Simulation summary

r²SCAN+rVV10 run on perovskite SrTiO3 with 3 Sr replaced by Ca in a supercell of 8 formula units, one quasi-random cell, stress-free, space group Pm, pseudocubic axes a ≤ b ≤ c (remark: not checked against measurements; the perovskite cell's tilts and polarity may come from its cation order; the cell is polar, so this may be a frozen ferroelectric's response; omits the quantum motion that keeps real SrTiO3 non-polar; includes local shifts around the defects) finished: polarization estimated from nominal ionic charges = 14.4 μC/cm2
a collision-limit estimate on ωB97M(2)//PBE0-D3(BJ) run on gas-phase reaction Sc(mmp)3 → Sc(mmp)2 + mmp, mmp: 1-methoxy-2-methyl-2-propoxo (remark: not checked against measurements) finished: upper bound on log10(k∞/s⁻¹) at 200 °C = -39.6, upper bound on log10(k∞/s⁻¹) at 300 °C = -28.9, upper bound on log10(k∞/s⁻¹) at 400 °C = -21.4
LAK on r²SCAN+rVV10 geometries run on 2H-WSe2 (P63/mmc) with V on 3.12% of the W sites (5.0×10²⁰ cm⁻³), bulk layered crystal, periodic array of neutral dopants, at the undoped r2SCAN+rVV10 lattice, no spin-orbit coupling (remark: not checked against measurements) finished: energy of the conduction valley at 0.25 of the way from K to H relative to the band edge (undoped host) = 0.263 eV, change on doping in the energy of the conduction valley at 0.25 of the way from K to H relative to the band edge = -0.024 eV, depth of the valence valley at K below the valence band edge (undoped host) = 0.223 eV, change on doping in the depth of the valence valley at K below the valence band edge = -0.032 eV
ωB97M-V//ωB97X-D3(BJ) run on gas-phase dissociation AlMe2(NiPr2)⁺ → AlMe2 + NiPr2⁺ (rearranged) (remark: not checked against measurements) finished: ΔE of dissociation at 0 K = 1.94 eV
r²SCAN+rVV10 run on atomic O adsorbed on Ru(0001), with a full layer of H in fcc hollows, coverage 0.99 per nm² (remark: not checked against measurements; at best metastable, as a reacted form is lower in r2SCAN+rVV10; a bond of the surface opens) finished: Ead (negative values indicate attraction to the surface) = -3.86 eV, adsorption energy using one-half the total energy of free O2 as the zero = -1.03 eV
r²SCAN run on amorphous InGaZnO4, O atom (bonded to 2 In, 1 Ga and 1 Zn; 3.08 Å from the defect) at an O vacancy (charge 0; the missing O was bonded to 1 In, 1 Ga and 1 Zn; nearest metals In at 1.4 Å, Ga at 1.6 Å, Zn at 2.3 Å, Zn at 2.8 Å and Zn at 3.0 Å) (remark: not checked against measurements; a learned potential made the glass; with the core hole its sign may differ) finished: initial-state O 1s core-level shift (CLS) from the mean O binding energy in the defect-free film = -0.01 eV, initial-state chemical shift of the O 1s XPS binding energy from the same atom's defect-free value = -0.26 eV
PBEsol + Boltzmann transport with a constant mean free path run on LuAuGe (P63mc), r2SCAN structure (remark: not checked against measurements) finished: Δρ⊥/ρ0 (orbital, averaged over three axes, Bλ = 100 T·nm) = 2.6 %, Δρ⊥/ρ0 (orbital, averaged over three axes, Bλ = 1000 T·nm) = 110 %, orbital contribution to the longitudinal magnetoresistance at Bλ = 100 T nm, averaged over x, y and z = 0.60 %, orbital contribution to the longitudinal magnetoresistance at Bλ = 1000 T nm, averaged over x, y and z = 13 %
DD-PBE0 on HSE06 geometries run on GaN, complex of O on the N site and a F interstitial defect, charge +1, spin 1/2, about C1 symmetry, nucleus: Ga with 4 N at 1.94 Å, 1.94 Å from the atom with the most spin (remark: this charge is never the stable one; the isotropic part lacks core polarization) finished: Fermi contact term for ⁶⁹Ga = -77.8 MHz, b(⁶⁹Ga) (axial hf term, A∥ = a + 2b) = -1.78 MHz
r²SCAN+rVV10 run on otherwise clean (2×1)-Si(001) with a lone Ge atom right below the active site, reaction H* + H* → H2(g) (recombinative desorption) at neighbouring atoms of two dimers in one row (Si-H and Si-H), 2.36 nm² cell (remark: a bare dimer is flat rather than buckled in some state) finished: TS distance between the two H atoms that become bonded = 0.81 Å, R(Si-H) in the transition-state geometry, shorter of the two bonds broken = 2.22 Å, TS bond length of the longer of the two Si–H bonds that are cleaved = 2.25 Å, lower bound on the size of the imaginary frequency along the reaction coordinate at the TS = 300 cm⁻¹
transition-state theory on RPBE with rev-vdW-DF2's prefactor run on individual Cu atom on an uncovered RuO2(110) substrate (remark: the same calculation in r2SCAN+rVV10 missed its lab check on barriers; the slab's magnetism may be an artefact) finished: per-path rate constant for hopping in the lowest-barrier direction at 25 °C = 5.9e+08 s⁻¹, per-path rate constant for hopping in the lowest-barrier direction at 100 °C = 3.2e+09 s⁻¹, per-path rate constant for hopping in the lowest-barrier direction at 250 °C = 2.2e+10 s⁻¹, per-path rate constant for hopping in the lowest-barrier direction at 400 °C = 6.5e+10 s⁻¹
HSE06 run on C (Fd-3m), interstitial N, in its lowest form at each charge finished: ε(+1/0) − E_VBM at ΔV/V = -1.5% (hydrostatic) = 0.709 eV, ε(+1/0) − E_VBM at ΔV/V = +1.5% (hydrostatic) = 0.704 eV, charge transition level ε(+1/0) relative to the VBM at -2% biaxial strain in the (001) plane, most favorable defect orientation = 0.483 eV, charge transition level ε(+1/0) relative to the VBM at +2% biaxial strain in the (001) plane, most favorable defect orientation = 0.588 eV, Fermi level above EV at which the stable charge state changes between +1 and 0, for the lowest-energy defect orientation at -1% strain under uniaxial stress along [110] = 0.639 eV, Fermi level above EV at which the stable charge state changes between +1 and 0, for the lowest-energy defect orientation at +1% strain under uniaxial stress along [110] = 0.674 eV
r²SCAN-D4//ωB97X-D3(BJ) run on gas-phase ligand-exchange reaction GeCl4 + Si2H6 → GeHCl3 + SiH3SiH2Cl (remark: not checked against measurements) finished: singlet TS enthalpy relative to isolated reactants (T = 298 K) = 158.4 kJ mol⁻¹